Simulation summary

* In4PSb3 (Cm, no. 8): r2SCAN volume 32.8 A^3/atom
* TiNb2Mo2Co (I4/mmm, no. 139): optB88-vdW calculated energy gap 0.00 eV
* VFe5Pd2 (I4/mmm, no. 139): PET-OMat-S (machine-learned potential) (remark: doubtful: it relaxed to a cell whose proportions differ from the given one's by over 8%) volume 13.0 A^3/atom
* lithium metatitanate (Li2TiO3) (C2/c, no. 15): r2SCAN shortest interatomic distance 1.953 Å
* BaSrTiSnO6 (F-43m, no. 216): PBEsol (remark: doubtful) hole effective mass mh* harmonically averaged over directions 1.091 mₑ
* Zr4Ag3(100) surface (I4/mmm, no. 139), 8.4-Å-thick slab: r2SCAN specific surface energy 1.77 J/m^2
* LaAgSeTe (R-3m, no. 166), neutral interstitial Se (Se_{i}), 32 atoms per supercell, pure elements as reference: PET-MAD-S 1.6 (machine-learned potential) E_f 0.51 eV
* Hf2CN(100) surface (P4/nmm, no. 129), 6.4-Å-thick slab: PBEsol specific surface energy 3.56 J/m^2
* BaMgGa3(100) surface (I-4m2, no. 119), 11.3-Å-thick slab: HSE06 electronic density of states near the Fermi level (within about 0.2 eV) 0.352 states/eV per atom
* Cu2NiSnO4 (P2/m, no. 10): OFR2 largest local magnetic moment (spin contribution) 1.559 μB
* GaAlBAs3(100) surface (Imm2, no. 44), 7.5-Å-thick slab: HISS (remark: doubtful: it includes the strain energy of another functional's geometry) specific surface energy 0.80 J/m^2
* Co3Sn7 (Im-3m, no. 229), neutral Sn vacancy (V_{Sn}) (7-fold site), 40-atom supercell, Co-rich conditions: PBEsol (remark: doubtful) E_f -0.14 eV
* SrCaZn2Si2 (P-3m1, no. 164), neutral Si vacancy (V_{Si}), 24 atoms per supercell, pure elements as reference: PET-OMAD-S (machine-learned potential) E_f 1.96 eV
* SnTeS4 (P2/m, no. 10), 2D slab, 4-layer stack: r2SCAN+D3(BJ) electron affinity (EA) 5.18 eV
* dicesium plutonyl tetrachloride (Cs2PuO2Cl4) (C2/m, no. 12), N-on-O substitution (N_{O}), x_N = 12.5%: HSE06 total spin moment per cell 7 μB, largest local magnetic moment (spin contribution) 2.262 μB
* Ni2SeTe2 (P-1), (010) surface, 10.6 Å film: BLYP (remark: doubtful: it includes the strain energy of another functional's geometry) specific surface energy 0.29 J/m^2
* Sc2ZnGa(110) surface (Fm-3m, no. 225), 11.7-Å-thick slab: r2SCAN electronic density of states near the Fermi level (within about 0.2 eV) 0.888 states/eV per atom
* Ru3PtAl4 (R-3m), (11-20) surface, 8.4 Å film: PBEsol specific surface energy 2.49 J/m^2
* H-phase Ti2AlC, Sc-on-Ti substitution (Sc_{Ti}), 1 out of 16: PBEsol ΔE_sub 0.79 eV
* Cs2Sb2Al2O7(10-11) surface (P-3m1, no. 164), 8.7-Å-thick slab: HSE06 E_vac − E_VBM 5.05 eV
* Ga2B4As3Sb3 (P3m1), neutral Sb vacancy (site 3 of 3), 36-atom cell: M06 calculated HOMO-LUMO gap 0.000 eV
* Mg2ScSn3(100) surface (Cmmm, no. 65), 4.5-Å-thick slab: PBEsol work function Φ 3.83 eV
* TaIrCu4 (F-43m): HSE06 enthalpy of formation -0.14 eV atom⁻¹
* NbPtGe (Pnma): r2SCAN volume 16.0 A^3/atom
* CaOBr, Te-on-Br substitution (Te_{Br}) in a sheet, 1 out of 8: HSE06 (remark: doubtful) electron affinity (EA) 5.79 eV
* TiNi8 (I4/mmm), (100) surface, 3.7 Å film: PBEsol work function Φ 4.71 eV
* Y2PdAg (Fm-3m, no. 225): PET-OMAD-S (machine-learned potential) enthalpy of formation -0.60 eV atom⁻¹
* Ag2B2SSe3 (C2, no. 5), Sb-on-Se substitution (Sb_{Se}) (site 1 of 2), 1 out of 12: r2SCAN calculated maximum bandgap in the neighbourhood of the Fermi energy 1.027 eV, calculated HOMO-LUMO gap 0.269 eV
* A15 V3Ir (Pm-3n, no. 223), Sb-on-Ir substitution (Sb_{Ir}), 1 out of 8: HSE06 ΔE_sub 2.26 eV
* Pd2AuBi, (110) film, about 9 Å thick, with Cu for the outermost Au: r2SCAN (remark: doubtful) electronic density of states near the Fermi level (within about 0.2 eV) 0.458 states/eV per atom
* Hg2Zn7CdS4Se6 (Cm, no. 8): Stillinger-Weber (force field) transverse elastic wave velocity in the polycrystal 2.282 km/s, ΘD (elastic) 267.5 K
* AlGaTeSe4 (I-4, no. 82): PET-OMAD-S (machine-learned potential) volume 25.1 A^3/atom